First-principles data

* bare Ru(0001), surface Ru atom (bonded to 9 Ru, and to O of the adsorbate; level with the adsorbate-free surface's top heavy atom) beside intact adsorbed tBuOH, coverage 0.99 per nm²: r2SCAN+rVV10 shortest bond length Ru-Ru 2.60 Å, longest bond length Ru-Ru 2.73 Å, bond length Ru-O (to the adsorbate) 2.24 Å